PBEsol run on MoFe2Al in #225 (remark: not the ground state) finished: density of electronic states g(E) within roughly 0.4 eV on either side of the Fermi level = 0.900 states/eV per atom, spin polarization near E_F = 49.73 %, maximum local spin moment = 0.445 μ_B
PBEsol run on Na2PdH4 in #139, neutral palladium vacancy defect (v_Pd), 28-atom cell, from the pure elements finished: defect formation energy = 1.99 eV
r2SCAN run on Cs2Zn2STe2 (010) in #12, 11.0 Å film finished: electron affinity (EA) = 2.14 eV
PBEsol run on MgY2CoO6 (11-20) in #148, 10.8 Å film finished: calculated band-gap energy = 0.00 eV